compound  space group  functional  result
AuSe<sub>4</sub>S<sub>2</sub>Cl<sub>2</sub>  No. 2  r2SCAN+rVV10 shifted to the HSE06 gap  n<sub>∞</sub> 2.86; electronic dielectric constant 8.19; n at 589 nm 2.92; zero-frequency electronic birefringence Δn(0) 0.970; Δn(589 nm) 1.248; direct absorption edge (α = 1 μm⁻¹) 1.17 eV
SnGeO<sub>3</sub>  No. 148  GW (G₀W₀@r2SCAN)  computed energy band gap 3.63 eV